Calculated properties

LDA run on Be3CdZn3S7 (space group R3m), neutral Be vacancy (site 1 of 3), 42-atom cell (remark: doubtful: the moment doesn't fit the electron count, so bands are partly filled on this k-mesh) finished: net spin magnetic moment per cell = 1.647 μ_B, max. atomic spin moment ms = 0.207 μ_B
BEEF-vdW run on Y3PtPd2Sn3 intermetallic (space group P-62m), (10-10) surface plane, 19.3-Å-thick slab finished: mean density of states in a window of roughly ±0.2 eV centred on EF = 0.513 states/eV per atom
r2SCAN run on Pu3Si2 (space group P4/mbm), Ga substituting for Si, 1 in 12 (remark: doubtful: it includes the strain energy of another functional's geometry) finished: substitution energy = 0.27 eV
PBEsol run on NiAs-type TiSe (space group P63/mmc), Sn substituting for Ti, 1 in 18 finished: mean density of states in a window of roughly ±0.4 eV centred on EF = 0.678 states/eV per atom
HISS run on MgNiP (space group P63/mmc), Te substituting for P, 1 in 8 finished: mean density of states in a window of roughly ±0.4 eV centred on EF = 0.292 states/eV per atom
SevenNet-0 (machine-learned potential) run on tantalum zinc nitride Ta3Zn2N (space group P4_132), (0 0 1) surface plane, 5.2-Å-thick slab finished: specific surface energy = 2.15 J m-2
PBEsol run on Ti2Ag intermetallic (space group I4/mmm), point defect Sb_Ti, sublattice concentration 1/18 finished: substitution energy = -0.56 eV
PBEsol run on HfO2, (100) film, about 7 Å thick, with Se for the outermost O finished: calculated bandgap = 0.00 eV